First-principles data

According to r2SCAN+SOC, Mg2ScSn (P4/mmm) has a formation energy of -0.41 eV/atom.
At the MS1 level, SnGe₄ (R3m) (remark: doubtful: it includes the strain energy of another functional's geometry) shows a formation energy of 0.06 eV/atom.